La3N2 (P-3m1) by r2SCAN+rVV10 → magnetization 0.073 T, DOS spin polarization at EF -17 %